When an O atom (bonded to 1 In and 2 Ga; 2.91 Å from the defect) at an O vacancy holding two H (charge +2; as one H on metal and a hydroxyl; the missing O was bonded to 3 Ga; nearest metals Ga at 1.9 Å, Ga at 2.0 Å, Ga at 2.4 Å, In at 3.3 Å and Ga at 3.3 Å) in amorphous InGaO_x (In/Ga = 1/1) is calculated with HSE06 on r²SCAN geometries (remark: such values missed their lab check; a learned potential made the glass), the C_Q(¹⁷O) is 6.11 MHz.

When an O atom (bonded to 3 Ga; 3.03 Å from the defect) at interstitial H (charge -1; as a hydroxyl; nearest metals Ga at 2.3 Å, Ga at 2.4 Å, Ga at 2.6 Å, Zn at 2.7 Å and Ga at 3.1 Å) in amorphous Ga-Zn oxide (Ga:Zn = 5:1) is calculated with r2SCAN (remark: such values missed their lab check; a learned potential made the glass; metals trap two of the electrons), the C_Q(¹⁷O) is 4.98 MHz and the asymmetry ηQ of the quadrupole coupling tensor is 0.28.

We ran HSE06 on r²SCAN geometries on an O atom (bonded to 3 In and 1 Zn; to 2 In and 1 Zn without the defect; 3.47 Å from the defect) at an O vacancy (charge 0; the missing O was bonded to 3 In; nearest metals In at 1.5 Å, In at 1.9 Å, In at 2.7 Å, In at 2.8 Å and Zn at 2.9 Å) in amorphous InZnO_x (In/Zn = 5/1) (remark: such values missed their lab check; a learned potential made the glass) and found that its C_Q(¹⁷O) is 2.85 MHz.

When an O atom (bonded to 2 Ga and 1 Zn; to 3 Ga and 1 Zn without the defect; 2.61 Å from the defect) at an O vacancy holding one H (charge +1; as H on metal; the missing O was bonded to 2 Ga and 1 Zn; nearest metals Ga at 1.7 Å, Zn at 2.0 Å, Ga at 2.5 Å, Zn at 2.9 Å and Ga at 3.1 Å) in amorphous Ga-Zn oxide (Ga:Zn = 2:1) is calculated with HSE06 on r²SCAN geometries (remark: such values missed their lab check; a learned potential made the glass; includes a lasting rearrangement of the glass), the C_Q(¹⁷O) is 5.69 MHz.

When an O atom (bonded to 2 In and 2 Ga; to 1 In and 2 Ga without the defect; 3.02 Å from the defect) at an O vacancy (charge +2; the missing O was bonded to 1 In and 2 Ga; nearest metals Ga at 1.9 Å, Ga at 2.3 Å, In at 2.5 Å, In at 3.0 Å and Ga at 3.2 Å) in amorphous indium gallium zinc oxide with an atomic ratio of In:Ga:Zn = 2:3:1 is calculated with LAK on r²SCAN geometries (remark: such values missed their lab check; a learned potential made the glass), the C_Q(¹⁷O) is -2.26 MHz.

When an O atom (bonded to 1 In and 2 Ga; 2.95 Å from the defect) at an O vacancy (charge +2; the missing O was bonded to 4 Ga; nearest metals Ga at 2.1 Å, Ga at 2.3 Å, Ga at 2.4 Å, Ga at 2.7 Å and Ga at 3.1 Å) in amorphous InGaO_x (In/Ga = 1/5) is calculated with HSE06 on r²SCAN geometries (remark: such values missed their lab check; a learned potential made the glass; includes a lasting rearrangement of the glass), the C_Q(¹⁷O) is 7.02 MHz.

We ran r2SCAN on an O atom (bonded to 1 In and 3 Zn; 2.78 Å from the defect) at interstitial H (charge +1; as a hydroxyl; nearest metals Zn at 2.4 Å, Zn at 2.5 Å, In at 2.6 Å, In at 2.9 Å and Zn at 2.9 Å) in amorphous InZnO_x (In/Zn = 1/3) (remark: such values missed their lab check; a learned potential made the glass; includes a lasting rearrangement of the glass) and found that its C_Q(¹⁷O) is 2.45 MHz and its asymmetry ηQ of the quadrupole coupling tensor is 0.29.

We ran r²SCAN with semicore states on an O atom (bonded to 2 Ga and 1 Zn at 1.79 to 2.01 Å) in amorphous GaZnO_x (Ga/Zn = 1/1) (undefected host, quenched structure no. 5) (remark: such values missed their lab check; a learned potential made the glass) and found that its C_Q(¹⁷O) is 4.61 MHz.